DFT results

- Sc3C2F (Immm): DFT-r2SCAN imaginary dielectric function ε2 (interband only) at 0.5 eV 11, imaginary dielectric function ε2 (interband only) at 0.75 eV 9.7, imaginary dielectric function ε2 (interband only) at 1 eV 9.6, imaginary dielectric function ε2 (interband only) at 1.25 eV 9.2, imaginary dielectric function ε2 (interband only) at 1.5 eV 8.6, imaginary dielectric function ε2 (interband only) at 2 eV 8.4
- Mg2PdGa (P21/m): DFT-r2SCAN imaginary dielectric function ε2 (interband only) at 0.5 eV 86, imaginary dielectric function ε2 (interband only) at 0.75 eV 70, imaginary dielectric function ε2 (interband only) at 1 eV 50, imaginary dielectric function ε2 (interband only) at 1.25 eV 33, imaginary dielectric function ε2 (interband only) at 1.5 eV 23, imaginary dielectric function ε2 (interband only) at 2 eV 13
- Mg₂Ir₃Zn₆ (C2/m): DFT-r2SCAN imaginary dielectric function ε2 (interband only) at 0.5 eV 69, imaginary dielectric function ε2 (interband only) at 0.75 eV 39, imaginary dielectric function ε2 (interband only) at 1 eV 33, imaginary dielectric function ε2 (interband only) at 1.25 eV 24, imaginary dielectric function ε2 (interband only) at 1.5 eV 18, imaginary dielectric function ε2 (interband only) at 2 eV 13
- ScMgZrIr (F4̄3m): DFT-r2SCAN imaginary dielectric function ε2 (interband only) at 3 eV 18, imaginary dielectric function ε2 (interband only) at 5 eV 10